We ran HSE06 on rhombohedral sodium scandium bismuth oxide NaSc2BiO6 (R3, no. 146) and found that its lowest optical phonon at the zone centre (negative if imaginary) is 145.2 cm⁻¹.
When tetragonal ordered BeSn0.5Si0.5As2 (I-4, no. 82) is calculated with PET-OMat-S (machine-learned potential) (remark: without LO-TO splitting), the top optical phonon is 548 cm-1.
When η-AuSn4 (Ccce) (+1.6% biaxial strain in the (001) plane) is calculated with HSE06 (remark: without LO-TO splitting), the top optical phonon is 135 cm-1.
When orthorhombic ordered Al0.5Ga0.5Sb0.25As0.75 (Pmm2, no. 25) (+1.5% biaxial strain in (001), no Poisson relaxation) is calculated with PBEsol (remark: without LO-TO splitting), the top optical phonon is 355 cm-1.
We ran HSE06 on triclinic ordered MgSn0.75Ge0.25P2 (P1, no. 1) and found that its volume is 24.2 Å³/atom.
We ran TASK on tetragonal Hf-Rh-Co compound HfRh2Co (P4/mmm, no. 123) and found that its calculated band gap is 0.00 eV.
In experiments on unstrained SiC (α (hexagonal), P63mc), the band gap is 2.9 eV. We ran HSE06 on SiC (P3m1) (-3% uniaxial strain along [11-20]) and found that its calculated band gap is 2.31 eV.
When trigonal TiGe3C4 (P3m1, no. 156) is calculated with PBEsol, the hole mass (harmonic mean over directions) is 0.520 m_e, the shear modulus (Hill average) is 98.41 GPa, the Young's modulus (Hill average) is 249.3 GPa, the elastic constant C11 is 357.0 GPa and the elastic constant C12 is 101.1 GPa.